DFT results

polar orthorhombic (Pca21) HfO₂ with Gd on 6.25% of the cation sites and Ta on 6.25% of the cation sites, stress-free, one quasi-random Hf28Gd2Ta2O64 cell, uniform polarization reversal with oxygen crossing the cation planes, through Pbcm by HSE06 on r²SCAN+rVV10 geometries (remark: 4f levels left out) -> calculated band gap (at the transition state) 5.27 eV
layered hexagonal GaN (constrained planar) with 33.3% of the cations replaced by Sc in complete columns along the c axis, stress-free, Ga32Sc16N48 cell by PBEsol (remark: the same calculation in HSE06 missed its lab check) -> calculated band gap (counting any defect levels) 1.47 eV
calcium zirconium oxide (Ca₂ZrO₄) [Pbca] by DD-PBE0 on r²SCAN+rVV10 geometries -> calculated band gap 6.26 eV
wurtzite AlN with La on 8.33% of the cation sites, stress-free, one quasi-random Al44La4N48 cell by HSE06 (remark: this method missed its lab check) -> calculated band gap (counting any defect levels) 4.25 eV
6-layer WSe₂ with AbA BcB AbA BcB AbA BcB stacking, sites lettered from the bottom, anions in capitals by HSE06 on r²SCAN+rVV10 geometries (remark: not checked against measurements) -> calculated band gap 1.61 eV
Fe:HfO₂ in the antipolar Pbca phase, 6.25 cation% Fe, with compensating V_O on 1.56% of O sites, stress-free, one quasi-random Hf30Fe2O63 cell by LDA (remark: not checked against measurements) -> calculated band gap (counting any defect levels) 0.72 eV
w-GaN:Gd with Gd at 33.3% of cation sites, stress-free, one quasi-random Ga32Gd16N48 cell by HSE06 (remark: this method missed its lab check; 4f levels left out) -> calculated band gap (counting any defect levels) 2.87 eV
a parallel bilayer of SnSe2 in AbC BcA stacking, sites lettered from the bottom, anions in capitals by rev-vdW-DF2 with spin-orbit coupling (remark: not checked against measurements) -> calculated band gap 0.37 eV
Pca2_1 ZrO₂:(La,Si) with 6.25% La and 3.12% Si on the cation sublattice and 1.56% charge-compensating V_O on the O sublattice, stress-free, one quasi-random Zr29La2SiO63 cell, lowest unconstrained path found for polarization reversal in 32 formula units by HSE06 on r²SCAN+rVV10 geometries -> calculated band gap (at the transition state) 5.18 eV
parallel bilayer of GaSe-type AlS on H-MoTe2 in AbA BccB stacking, sites lettered from the bottom, anions in capitals, strained to a common lattice by rev-vdW-DF2 with spin-orbit coupling (remark: not checked against measurements) -> calculated band gap 0.59 eV
layered hexagonal phase of Ga₀.₇₅Sc₀.₂₅N with an indium cation fraction of 16.7%, constrained to stay flat, stress-free, one quasi-random Ga28Sc12In8N48 cell by HSE06 on r²SCAN+rVV10 geometries (remark: this method missed its lab check) -> calculated band gap (counting any defect levels) 2.40 eV
Mg-doped polar orthorhombic HfO₂ (Pca2₁) with Mg on 3.12% of cation sites and charge-compensating vacancies on 1.56% of O sites, (111) film at +2% biaxial strain, one quasi-random Hf31MgO63 cell by HSE06 on r²SCAN+rVV10 geometries (remark: not checked against measurements) -> calculated band gap (counting any defect levels) 5.37 eV
the 180° domain wall on (100) in polar orthorhombic (Pca21) HfO2, with the tetragonal pattern reversed and the polar layers in register, strained across the polar axis by 0% along a and -1.5% along b by r²SCAN+rVV10 (remark: not checked against measurements) -> calculated band gap (of a single domain, on the supercell's k-mesh) 4.99 eV, calculated band gap (with the walls, on the supercell's k-mesh) 4.72 eV, valence band edge relative to a single domain's 0.19 eV, conduction band edge relative to a single domain's -0.08 eV
Hf₀.₅Zr₀.₅O₂, polar orthorhombic phase (Pca21), (101) film at +2% biaxial strain, one quasi-random Hf16Zr16O64 cell by r²SCAN+rVV10 (remark: not checked against measurements) -> calculated band gap 4.48 eV
(Zn, Zr) co-doped layered hexagonal GaN with 12.5% Zn and 12.5% Zr on the cation sites, layers held flat, stress-free, one quasi-random Ga36Zn6Zr6N48 cell by HSE06 on r²SCAN+rVV10 geometries (remark: this method missed its lab check) -> calculated band gap (counting any defect levels) 2.23 eV
α-PbO₂-like TiO₂ with 2 Ti → Bi and 1 O vacancy per 8-formula-unit cell, lowest arrangement found, stress-free, space group P1 by HSE06 on r²SCAN+rVV10 geometries (remark: not checked against measurements; the α-PbO2-type cell is probably only metastable; the α-PbO2-type cell is partly reconstructed; the α-PbO2-type cell's phonons weren't tested) -> calculated band gap 3.64 eV
(110) 180° DW in the tetragonal phase of BaTiO₃, with a and b clamped to SrTiO3 by HSE06 on r²SCAN+rVV10 geometries (remark: not checked against measurements) -> calculated band gap (of a single domain, on the supercell's k-mesh) 3.42 eV, calculated band gap (with the walls, on the supercell's k-mesh) 3.40 eV, valence band edge relative to a single domain's 0.00 eV, conduction band edge relative to a single domain's -0.01 eV
t-phase HfO₂ (space group P42/nmc) with 6.25 cation% Mg and 12.5 cation% Ta, stress-free, one quasi-random Hf26Ta4Mg2O64 cell by r2SCAN (remark: not checked against measurements; the tetragonal cell is distorted, and is tetragonal only on average) -> calculated band gap (counting any defect levels) 4.03 eV
layered hexagonal phase of ZnO with a magnesium cation fraction of 50%, constrained to stay flat, clamped to the wurtzite phase's (0001) plane at -3% biaxial strain, one quasi-random Zn24Mg24O48 cell by HSE06 on r²SCAN+rVV10 geometries (remark: this method missed its lab check) -> calculated band gap (counting any defect levels) 3.54 eV
antipolar orthorhombic (Pbca) ZrO2 with Al on 6.25% of the cation sites, Gd on 6.25% of the cation sites and compensating vacancies on 3.12% of the O sites, stress-free, one quasi-random Zr28Al2Gd2O62 cell by r2SCAN (remark: not checked against measurements; 4f levels left out) -> calculated band gap (counting any defect levels) 4.23 eV
monoclinic (P21/c) HfO2 with Si on 3.12% of the cation sites and uncompensated vacancies on 3.12% of the O sites, stress-free, one quasi-random Hf31SiO62 cell by HSE06 on r²SCAN+rVV10 geometries (remark: not checked against measurements) -> calculated band gap (counting any defect levels) 2.11 eV
monoclinic (P21/c) ZrO2 with Sc on 3.12% of the cation sites and Cl on 1.56% of the anion sites, stress-free, one quasi-random Zr31ScO63Cl cell by HSE06 (remark: not checked against measurements) -> calculated band gap (counting any defect levels) 5.25 eV
Sn-doped orthorhombic Pbcn Hf₀.₅Zr₀.₅O₂ with 18.8% of cation sites doped, stress-free, one quasi-random Hf13Zr13Sn6O64 cell by HSE06 on r²SCAN+rVV10 geometries (remark: not checked against measurements) -> calculated band gap (counting any defect levels) 5.68 eV
(Gd, Ce)-codoped Hf₀.₅Zr₀.₅O₂ in the antipolar Pbca structure (6.25% and 3.12% cation substitution, respectively, with compensating vacancies at 1.56% of O sites), stress-free, one quasi-random Zr15Hf14Gd2CeO63 cell by HSE06 on r²SCAN+rVV10 geometries (remark: not checked against measurements; 4f levels left out) -> calculated band gap (counting any defect levels) 3.62 eV
Ca-doped polar orthorhombic ZrO₂ (Pca2₁) with Ca on 3.12% of cation sites and charge-compensating vacancies on 1.56% of O sites, clamped to the polar phase's (001) plane at -2% biaxial strain, in its own lowest orientation, one quasi-random Zr31CaO63 cell by HSE06 on r²SCAN+rVV10 geometries (remark: not checked against measurements) -> calculated band gap (counting any defect levels) 5.07 eV
Pca2_1 HfO₂:(Y,Ce) with 6.25% Y and 3.12% Ce on the cation sublattice and 1.56% charge-compensating V_O on the O sublattice, stress-free, one quasi-random Hf29Y2CeO63 cell, uniform polarization reversal with the polar and spacer layers swapping roles by HSE06 on r²SCAN+rVV10 geometries (remark: another path to the same state is lower) -> calculated band gap (at the transition state) 3.73 eV
In-doped polar orthorhombic HfO₂ (Pca2₁) with In on 18.8% of cation sites and charge-compensating vacancies on 4.69% of O sites, stress-free, one quasi-random Hf26In6O61 cell by PBEsol (remark: not checked against measurements) -> calculated band gap (counting any defect levels) 2.82 eV
wurtzite GaN alloyed with Mg and Zr at 16.7% and 16.7% of the cation sites, respectively, (0001) film at -2% biaxial strain, one quasi-random Ga32Mg8Zr8N48 cell by HSE06 on r²SCAN+rVV10 geometries (remark: this method missed its lab check) -> calculated band gap (counting any defect levels) 2.96 eV
polar orthorhombic (Pca21) ZrO₂ with Zn on 3.12% of the cation sites and Mo on 3.12% of the cation sites, stress-free, one quasi-random Zr30ZnMoO64 cell by HSE06 (remark: not checked against measurements) -> calculated band gap (counting any defect levels) 3.42 eV
TiO₂ (anatase, 8 f.u.) with Ti partially replaced by 4 Ga and 4 Ta, lowest arrangement found, stress-free, space group P2/c by DD-PBE0 on r²SCAN+rVV10 geometries (remark: not checked against measurements) -> calculated band gap 5.66 eV
sphalerite-structure AlN:Sc (4.17 at.% of cations), stress-free, one quasi-random Al46Sc2N48 cell by HSE06 on r²SCAN+rVV10 geometries (remark: this method missed its lab check) -> calculated band gap (counting any defect levels) 4.55 eV
polar orthorhombic (Pca21) HfO₂ with Gd on 12.5% of the cation sites and Ta on 12.5% of the cation sites, stress-free, one quasi-random Hf24Gd4Ta4O64 cell by LDA (remark: not checked against measurements; 4f levels left out) -> calculated band gap (counting any defect levels) 3.58 eV